compound, space group, system, functional, remark, "gradient of formation energy against tensile biaxial strain, (001) plane, charge -1, p-type limit (E_F at VBM) [meV/%]", "first derivative of the defect formation energy with respect to tensile strain, [100] uniaxial stress, q = -1, Fermi level pinned at the top of the valence band [meV/%]"
monoclinic HfO2, P21/c, "Tc on Hf's site, in its lowest form at each charge", r2SCAN, the supercell may bias an open shell's anisotropy; not checked against measurements, 8, -60